compound  space group  functional  result  experiment
NbPtAl(10-13)  P6<sub>3</sub>/mmc, no. 194  r2SCAN meta-GGA  surface energy 1.8 J/m²  -
GaAl<sub>2</sub>BO<sub>6</sub>  Pnma, no. 62  HSE06 hybrid DFT  calculated least direct gap 6.44 eV; calculated band gap with spin-orbit coupling 6.36 eV; density 4.49 g/cm³; energy above competing phases 23 meV/atom  -
IrSnGe  C2/m, no. 12  r2SCAN meta-GGA  magnetic moment 0.0 μB per atom  -
RhPt<sub>3</sub>Sb<sub>4</sub>  P2/m, no. 10  r2SCAN meta-GGA  calculated band gap 0.0 eV  -
Hf<sub>5</sub>W<sub>2</sub>C<sub>6</sub>O<sub>2</sub>  R-3m, no. 166  r2SCAN meta-GGA  formation energy -1.2 eV per atom  -
Al<sub>2</sub>Si<sub>2</sub>O<sub>7</sub>  C2/c, no. 15  HSE06 hybrid DFT  formation energy -3.0 eV per atom  Al2Si2O7 (metakaolinite): formation enthalpy -3.1481 eV/atom (298 K)
HfPt<sub>5</sub>Ga<sub>2</sub>  I4/mmm, no. 139  r2SCAN meta-GGA  magnetic moment 0.0 μB per atom  -
Cs7SiAs7SeS14  P1  HSE06 hybrid DFT  calculated least direct gap 2.75 eV  -
In<sub>3</sub>SbSe<sub>6</sub>  C2/m, no. 12  r2SCAN+rVV10  calculated band gap 0.3 eV  -
BaCaPd<sub>4</sub>Si<sub>4</sub>  C2, no. 5  r2SCAN meta-GGA  density 5.69 g/cm³; energy above competing phases 77 meV/atom; cohesive energy 4.63 eV/atom; states at Fermi level 0.28 per eV per atom  -
Mg3WN4  Pnma  r2SCAN meta-GGA  magnetic moment 0.0 μB per atom  -
ZnBeO2  Pna21  r2SCAN meta-GGA  shear modulus 88 GPa; Young's modulus 228 GPa  -